* H-terminated Si(100)-(2×1) (one H per dimer atom), C atom (in C8H18N2Ni; bonded to 2 N and C) of the adsorbed product of the step Si-H* + Ni(iPr-amd)2 → Si-Ni(iPr-amd)* + HiPr-amd (iPr-amd = N,N'-diisopropylacetamidinato), adsorbed at an areal density of 0.85/nm²: r²SCAN on r²SCAN+rVV10 geometries (remark: the product may have lower forms; less sure, as electrons probably drifted into a level that the hole pulls down) Bader charge of C (with the core hole, counting its charge) -0.22 e, adsorbate's gain of Bader electrons with the core hole (which overstates the charge transfer) 0.38
* TaN(100) (cubic, clean, distorted), C atom (bonded to H, 2 C and Zr; one of 5 alike) of intact adsorbed ZrCp(NMe2)3, adsorbed at an areal density of 0.65/nm²: r²SCAN on r²SCAN+rVV10 geometries (remark: the thin slab distorts; the surface is metastable, as it has a lower form; the hole is probably overscreened in this small cell; a charge-transfer final state, so the main line may lie higher) Bader charge of C (with the core hole, counting its charge) -1.31 e, adsorbate's gain of Bader electrons with the core hole (which overstates the charge transfer) 0.92
* hydroxylated m-HfO2(-111) slab with 2.3 singly coordinated and 2.3 bridge-bonded OH groups per nm² of surface, C atom (in C10H24N3W; bonded to N and 3 C; C-N 1.50 Å, C-C 1.53 to 1.54 Å) of the adsorbed product of the step O-H* + W(NtBu)2(NMe2)2 → O-W(NtBu)2(NMe2)* + HNMe2, adsorbed at an areal density of 0.76/nm²: r²SCAN on r²SCAN+rVV10 geometries (remark: the product may have lower forms) Bader charge of C (ground state) 0.39 e, Bader charge of C (with the core hole, counting its charge) -0.69 e, adsorbate's gain of Bader electrons with the core hole (which overstates the charge transfer) 0.18
* hydroxylated α-Al2O3(0001), with 15.3 bridging OH per nm², C atom (in a molecule with no bond to the surface; bonded to O and Ru; one of 3 alike) of intact adsorbed tricarbonyl(2,3-dimethylbutadiene)ruthenium, coverage 0.73 per nm²: r²SCAN on r²SCAN+rVV10 geometries Bader charge of C (ground state) 0.98 e, Bader charge of C (with the core hole, counting its charge) 0.43 e, adsorbate's gain of Bader electrons with the core hole (which overstates the charge transfer) 0.06, range of the initial-state C 1s shifts over the like atoms (highest less lowest) 0.06 eV